Computed values

* surface-chlorinated (-111)-oriented monoclinic HfO2 carrying 2.3 terminally bound and 6.9 bridge-bonded Cl per nm², reaction Mo(CO)6 → Mo(CO)5* + CO, 1.31 nm² surface unit cell, gas-phase pressure of 10 Pa: transition-state theory on ωB97M-V//r2SCAN+rVV10 (remark: not checked against measurements; includes the strain of a crowded layer) Arrhenius activation energy of desorption of the gaseous product (250 °C) 0.09 eV, log10 of the rate constant of desorption of the gaseous product in s⁻¹ (250 °C) 12.8